Calculated properties

According to r2SCAN+rVV10, the reaction O-H* + InMe3 → O-InMe2* + CH4 (first ligand exchange) on α-quartz SiO<sub>2</sub>(0001) (9.7 geminal silanols nm⁻²) (1.44 nm² cell) (remark: this method missed its lab check on barriers) has an activation barrier (from the adsorbed state) of 0.53 eV, a transition-state energy (relative to the separated reactants) of -0.26 eV, a reverse barrier (from the adsorbed products) of 1.99 eV and an overall barrier (largest rise from any state to a later one, desorption included) of 0.53 eV.
According to r2SCAN+rVV10, the etch step (*Ge)2(*GeF)SiF + F(g) → (*Ge)(*GeF)SiF2 + *Ge• (F• breaking the Si-Ge back bond, from the Si side; Ge in place of three of the site's Si neighbours) on F-terminated Si(100)-(2×1), one F per dimer atom (1.18 nm² cell) (remark: this method missed its lab check on barriers; no saddle was found; semilocal DFT tends to lower or remove radicals' barriers) has an activation barrier (from the start of the path) of 0.00 eV.
According to RPBE//r2SCAN+rVV10, the etch step (*Ge)GeCl3 + Br(g) → *Ge• + GeBrCl3(g) (Br• breaking the last Ge-Ge back bond; once the site has reacted with 2 Cl2) on Cl-terminated Ge(100)-(2×1), one Cl per dimer atom (1.28 nm² cell) (remark: r2SCAN+rVV10 missed its lab check on barriers; includes the strain of a crowded layer; semilocal DFT tends to lower or remove radicals' barriers) has an activation barrier (from the adsorbed state) of 0.50 eV and a reverse barrier (from the adsorbed products) of 4.52 eV.
According to r2SCAN+rVV10, the reaction N2H4(g) → NH2* + NH2* (dissociative adsorption; NH2 goes to the Al adatom and NH2 to the N rest atom) at an adatom and the nearest rest atom (bare Al and bare N) on clean AlN(000-1)-2×2 with Al adatoms (1.00 nm² cell) (remark: this method missed its lab check on barriers) has an activation barrier (from the adsorbed state) of 1.25 eV, a transition-state energy (relative to the separated reactants) of -0.99 eV and a reverse barrier of 2.26 eV.